When TiWCoAl6 in P2 is calculated with r²SCAN, the average nearest-neighbor distance at the 14-coordinate Ti site is 2.883 Å.